formula  case  method  remark  orientationally averaged ε∞
Hf0.5Zr0.5O2 with the monoclinic P21/c structure and dual cation substitution by Y (6.25%) and P (6.25%)  stress-free, one quasi-random Hf14Zr14Y2P2O64 cell  DFT-LDA  not checked against measurements  4.92
polar orthorhombic ZrO2 (space group 29) with cation-site Tb at 12.5% and compensating O vacancies on 3.12% of the O sublattice  stress-free, one quasi-random Zr28Tb4O62 cell  GGA-PBEsol  not checked against measurements; a more distorted form of the stress-free polar phase is lower  5.31
ZrO2 with the monoclinic P21/c structure and dual cation substitution by Mg (6.25%) and Ta (12.5%)  stress-free, one quasi-random Zr26Ta4Mg2O64 cell  GGA-PBEsol  not checked against measurements  5.30
monoclinic (P21/c) ZrO2 with Na on 6.25% of the cation sites and compensating vacancies on 4.69% of the O sites  stress-free, one quasi-random Zr30Na2O61 cell  HSE  not checked against measurements  4.32
Hf0.5Zr0.5O2 in the tetragonal P42/nmc structure with Ba replacing 6.25% of the cations, charge-balanced by vacancies on 3.12% of the O sites  clamped to the polar phase's (001) plane at 0% biaxial strain, in its own lowest orientation, one quasi-random Hf15Zr15Ba2O62 cell  DFT-LDA  not checked against measurements; the tetragonal cell is distorted, and is tetragonal only on average  5.25
Gd,Si-codoped polar orthorhombic (Pca2_1) Hf0.5Zr0.5O2 with Gd on 12.5% and Si on 6.25% of the cation sites and compensating vacancies on 3.12% of the O sites  stress-free, one quasi-random Hf13Zr13Gd4Si2O62 cell  r2SCAN+rVV10  not checked against measurements; a more distorted form of the stress-free polar phase is lower  4.66
tetragonal (P42/nmc) Hf0.5Zr0.5O2 with Ho on 12.5% of the cation sites and compensating vacancies on 3.12% of the O sites  stress-free, one quasi-random Hf14Zr14Ho4O62 cell  DFT-LDA  not checked against measurements  5.25
monoclinic (P21/c) ZrO2 with Ge on 3.12% of the cation sites and Ce on 3.12% of the cation sites  stress-free, one quasi-random Zr30GeCeO64 cell  r2SCAN+rVV10  not checked against measurements  4.91
Hf0.5Zr0.5O2 with the monoclinic P21/c structure and dual cation substitution by Sc (12.5%) and Mo (6.25%)  stress-free, one quasi-random Hf13Zr13Sc4Mo2O64 cell  GGA-PBEsol  not checked against measurements  5.42
P42/nmc tetragonal ZrO2 containing 3.12% germanium and 3.12% tin on the metal sites  stress-free, one quasi-random Zr30GeSnO64 cell  GGA-PBEsol  not checked against measurements  5.53
La,Y-codoped polar orthorhombic (Pca2_1) HfO2 with La on 3.12% and Y on 3.12% of the cation sites and compensating vacancies on 1.56% of the O sites  stress-free, one quasi-random Hf30LaYO63 cell  r²SCAN  not checked against measurements  4.67
monoclinic P21/c Hf0.5Zr0.5O2 with 1.56% anion-site C doping and 1.56% of O sites vacant for charge compensation  stress-free, one quasi-random Hf16Zr16CO62 cell  DFT-LDA  not checked against measurements  5.27
monoclinic (P21/c) Hf0.5Zr0.5O2 with Sr on 6.25% of the cation sites and W on 6.25% of the cation sites  stress-free, one quasi-random Hf14Zr14Sr2W2O64 cell  DFT-LDA  not checked against measurements  5.26
monoclinic (P21/c) Hf0.75Zr0.25O2 with Mg on 3.12% of the cation sites and compensating vacancies on 1.56% of the O sites  stress-free, one quasi-random Hf23Zr8MgO63 cell  r2SCAN+rVV10  not checked against measurements  4.59